Computed values

LaBiCu2O2S2 (P4mm), Mn on Cu's site, in the growth that favours it most
functional: r2SCAN with HSE06 band edges
remark: further charges may be stable
formation energy for E<sub>F</sub> in the middle of the band gap: 0.87 eV

Sr<sub>6</sub>Au<sub>2</sub>Ga (#69)
functional: r2SCAN+rVV10
plasma frequency: 2.27 eV
root-mean-square Fermi velocity: 3.63 ×10⁵ m/s
bulk resistivity × electron mean free path: 38.8 ×10⁻¹⁶ Ω m²
minimum plasma frequency: 1.63 eV
max. plasma freq.: 3.07 eV
ρλ product along the best axis: 24.4 ×10⁻¹⁶ Ω m²